DFT results

## ordered W0.5Mo0.5Si2 (110) (C2/m), 8.9 Å thick layer
RPBE results
calculated electronic band gap: 0.00 eV

## ordered WS1.5Se0.5 (Pm), freestanding sheet, 1-layer
rev-vdW-DF2 results
remark: doubtful
electron affinity: 4.16 eV

## ZrAsBr (P3m1), sheet, 1 layer
vdW-DF-cx results
remark: doubtful
electron affinity: 4.45 eV

## SiTi, (001)-oriented slab, thickness ~10 Å, Al replacing the outermost Si atoms
AM05 results
vacuum work function: 3.90 eV

## Al2As3Ga3Sb2 (100) (I-4m2), 4.2 Å thick layer
SCAN results
calculated electronic band gap: 1.15 eV

## Ag5Sr (P6/mmm), substitutional K impurity at the Sr site (KSr), 25% K substitution
PBE results
density of states N(E) averaged over approximately EF ± 0.4 eV: 0.338 states/eV per atom

## Ga4AsP3 (P-43m)
PBE+D3(BJ) results
speed of sound (longitudinal, polycrystalline): 5.777 km s⁻¹
transverse sound velocity vt of the polycrystalline aggregate: 3.315 km s⁻¹
ΘD (elastic): 395.8 K

## As4MgSi2Zn (I-4), substitutional Ga impurity at the Si site (GaSi) (site 1 of 2), 12.5% Ga substitution
PBE results
calculated width of the largest electronic gap close to EF: 1.308 eV
calculated electronic gap between occupied and empty levels: 0.000 eV

## NbMoSe4 (Pmma)
PBE+D3(BJ) results
cell volume per atom: 20.3 Å3/atom

## KLiZnS2 (I-4m2), (100) surface, 7.8 Å film
PBE0@PBE results
calculated electronic band gap: 4.48 eV

## Al6Co2Cu3Rh (Cmmm)
LAK results
remark: doubtful
largest local spin magnetic moment μ_spin: 1.166 μB

## CuHg3S4 (Pmm2)
PBE results
density of states N(E) averaged over approximately EF ± 0.4 eV: 0.376 states/eV per atom

## InNi2Zr2 (100) (P4/mbm), 7.2 Å thick layer
PBE results
density of states N(E) averaged over approximately EF ± 0.2 eV: 1.025 states/eV per atom

## Al2IrRh (110) (P4/mmm), 10.5 Å thick layer
LDA results
remark: doubtful: it includes the strain energy of another functional's geometry
E_surf: 2.22 J/m^2

## ordered HgTe0.25Se0.75 (P-43m)
SevenNet-l3i5 (machine-learned potential) results
formation energy from the elements: -0.19 eV/atom

## AuIrTi6 (Pm-3), substitutional Li impurity at the Au site (LiAu), 1 out of 4
PBEsol results
cell parameter a: 4.996 Å
avg. dopant–NN distance (12 neighbors): 2.827 Å
change in average atomic volume: 0.132 %

## Al2CuNi (010) (Cm), 7.3 Å thick layer
BLYP results
remark: doubtful: it includes the strain energy of another functional's geometry
E_surf: 1.22 J/m^2

## MgO (001), 12.6 Å thick layer
PBE results
calculated electronic band gap: 3.74 eV
observed: bulk MgO (rocksalt, Fm-3m): band gap 7.5 eV (approximate value)

## CNbTa (P2/m), substitutional O impurity at the C site (OC) (next to 4 Nb and 2 Ta), 1 out of 8
vdW-DF-cx results
density of states N(E) averaged over approximately EF ± 0.4 eV: 0.378 states/eV per atom

## Te5Se (C2), (100) surface, 11.7 Å film
HSE06@PBE results
electron affinity: 4.43 eV

## ordered In0.5Ga0.5Se (R3m)
LDA results
formation energy from the elements: -0.50 eV/atom

## HfSe6Zr2 (R-3), freestanding sheet, 2-layer stack
r2SCAN+D3(BJ) results
cleavage energy Ecl: 0.36 J/m^2

## B2 AlCo (Pm-3m)
PBEsol results
cell parameter a: 2.822 Å
observed: a = 2.864 Å (β, CsCl type)

## Ga2AlP2Sb (P3m1), Sn substituting for P (next to 1 Al and 3 Ga), 1 in 8
WC results
calculated electronic gap between occupied and empty levels: 0.000 eV